DFT results

* Mn diffusion along the Σ3(111)[1-10] symmetric tilt GB in fcc Cu: DFT-r2SCAN (remark: this method missed its lab check) solute segregation energy from the preferred site in bulk copper (negative for binding) 0.02 eV